Computed values

MACE-MPA-0 (machine-learned potential) predicts that Zn4TeSSe2 (Pm) has a bulk modulus of 53 GPa. SevenNet-0 (machine-learned potential) gives Mg$_{2}$CdIn$_{2}$SiO$_{8}$ (Cm) a bulk modulus of 127 GPa. SevenNet-l3i5 (machine-learned potential) predicts that Si$_{3}$SnC$_{2}$ (P321) has a bulk modulus of 115 GPa. PBE+D3(BJ) predicts that WMoO4 (Cm) has a bulk modulus of 108 GPa.